Calculated properties

According to PBEsol, Zn₃Mg₂STe₄ (R3m) has a volume of 28 Å³ per atom.
According to r2SCAN, HgCu2Bi (Pmmn) has a density of states within about 0.2 eV of the Fermi level of 0.332 states/eV per atom.